DFT results

We ran PBEsol on Hg3Zn3SeS3Te2 [Cm] and found that its formation energy is -0.4 eV/atom.